| compound | case | method | remark | initial-state Bader charge of W (no core hole) [e] | final-state Bader charge of W, including the core-hole charge [e] |
|---|---|---|---|---|---|
| clean W(110) | surface W atom (bonded to 10 W, and to 2 C of the adsorbate; level with the adsorbate-free surface's top heavy atom) beside reacted W(CO)6 (split into C5O5W (on W) and CO (on W)), adsorbate coverage of 0.88 per nm² | r2SCAN on r2SCAN+rVV10 geometries | other products may be lower | 0.37 | -0.23 |